DFT results

Within DFT (PBEsol), HfZrPdS₆ (No. 1) is found to have a mean bond length at the Hf site for 7-fold coordination of 2.590 Å.